Calculated properties

1. Lu2Ni4InSi3 in P-4m2: r²SCAN (remark: doubtful) extinction coefficient κ (λ = 589 nm) 2.418
2. Zn8SeTe7 in Pmm2: HSE (remark: doubtful) extinction coefficient κ (λ = 589 nm) 0.015, extinction coefficient κ (λ = 193 nm) 2.198